Computed values

## BaSrPt intermetallic [R$\bar{3}$m, rhombohedral], (0001) face
r2SCAN+rVV10 results
work function: 2.63 eV

## AgAlO2 [P63/mmc]
DFT (r2SCAN) results
shear modulus: 64 GPa
Young's modulus: 171 GPa

## Ca$_{5}$V$_{4}$O$_{15}$ (calcium vanadium oxide) [P321, trigonal]
DFT (r2SCAN) results
formation energy: -2.94 eV per atom

## SrZnTe$_{2}$ (strontium zinc telluride) [Pnma, orthorhombic], (001) face
r2SCAN+rVV10 results
surface energy: 0.41 J/m²

## CsMgSiTe$_{3}$ [C2/m, monoclinic]
hybrid DFT (HSE06) results
calculated band gap: 2.60 eV

## Pt$_{11}$Ge$_{6}$ (platinum germanide) [P$\bar{4}$m2, tetragonal], (116) face
DFT (r2SCAN) results
surface energy: 1.11 J/m²

## ZrIr intermetallic [Pnma, orthorhombic]
DFT (PBEsol) results
net magnetic moment: 0.00 μB per atom

## RuBe2 [P-62m]
DFT (r2SCAN) results
net magnetic moment: 0.00 μB per atom

## La$_{2}$Pd$_{6}$Ge (lanthanum palladium germanide) [Fm$\bar{3}$m, cubic]
DFT (r2SCAN) results
density: 9.47 g/cm³
energy above competing phases: 25 meV/atom
cohesive energy: 4.87 eV/atom
states at Fermi level: 0.22 per eV per atom

## CeFe2P2 [No. 139], (001) surface plane
RPBE results
adsorption energy of H by RPBE: -0.50 eV
adsorption energy of N by RPBE: -1.23 eV
adsorption energy of H less that of N by RPBE: 0.73 eV

## Ti$_{3}$Nb$_{7}$B$_{20}$ (titanium niobium boride) [Pmmm, orthorhombic]
DFT (r2SCAN) results
shear modulus: 237 GPa
Young's modulus: 557 GPa

## MgScTa$_{2}$N$_{4}$ (magnesium scandium tantalum nitride) [P$\bar{3}$m1, trigonal]
DFT (r2SCAN) results
formation energy: -1.57 eV per atom

## LaTiN$_{2}$ (lanthanum titanium nitride) [P4/nmm, tetragonal]
DFT (r2SCAN) results
formation energy: -1.69 eV per atom

## Fe$_{4}$NiAu$_{2}$ intermetallic [I4/mmm, tetragonal]
DFT (r2SCAN) results
density: 11.87 g/cm³
energy above competing phases: 73 meV/atom
cohesive energy: 4.28 eV/atom
states at Fermi level: 0.79 per eV per atom

## Sr$_{2}$HfZrO$_{6}$ (strontium hafnium zirconium oxide) [P2$_{1}$/c, monoclinic]
DFT (r2SCAN) results
density: 6.53 g/cm³
energy above competing phases: 0 meV/atom
cohesive energy: 6.89 eV/atom

## Pt$_{15}$MoS$_{16}$ (platinum molybdenum sulfide) [I$\bar{4}$, tetragonal]
DFT (r2SCAN) results
shear modulus: 51 GPa
Young's modulus: 137 GPa

## CaNi$_{5}$Pt$_{42}$ intermetallic [P$\bar{6}$m2, hexagonal], (0001) face
DFT (r2SCAN) results
remark: on the CaPt3 side of (0001), O next to Ca, H to Pt
barrier to splitting adsorbed H2O in r2SCAN: 0.58 eV
transition-state energy for splitting H2O in r2SCAN: -0.28 eV

## Hf$_{6}$Zr$_{7}$AsN$_{12}$ [P$\bar{6}$m2, hexagonal]
DFT (PBEsol) results
shear modulus: 159 GPa
Young's modulus: 395 GPa

## Cd(OH)F [Pnma]
hybrid DFT (HSE06) results
calculated least direct gap: 3.75 eV

## CsCo24Ge26 [P-62m]
DFT (r2SCAN) results
formation energy: -0.07 eV per atom

## Li$_{2}$CaTiO$_{4}$ (lithium calcium titanium oxide) [Pmn2$_{1}$, orthorhombic]
DFT (r2SCAN) results
shear modulus: 26 GPa
Young's modulus: 67 GPa

## Y$_{3}$Pd$_{4}$ intermetallic [R$\bar{3}$, rhombohedral], (41$\bar{5}$0) face
DFT (r2SCAN) results
work function: 3.35 eV

## tellurium dioxide (TeO$_{2}$) [I4$_{1}$/a, tetragonal]
r2SCAN+rVV10 results
shear modulus: 25 GPa
Young's modulus: 63 GPa
expt.: TeO2 (P41212): Young's modulus = 45 GPa; TeO2 (amorphous): shear modulus = 20.6 GPa (298 K, ultrasonic)

## Nb$_{3}$C$_{2}$ (niobium carbide) [R$\bar{3}$c, rhombohedral]
DFT (r2SCAN) results
calculated band gap: 0.00 eV